Simulation summary

Crystal & Case & Functional & Remark & Bonded Al–Cl distance [Å] & Bond length between adsorbate Al and surface O [Å] & Vertical position with respect to the top non-H surface atom prior to adsorption [Å] \\
\hline
hydroxylated anatase TiO2(001) at a terminal OH coverage of 4.7 nm⁻² & Al atom (bonded to 3 Cl, and to O of the surface) of intact adsorbed AlCl3, at a coverage of 0.78/nm² & r²SCAN+rVV10 & the real surface's full reconstruction is left out & 2.13 & 1.81 & 1.7 \\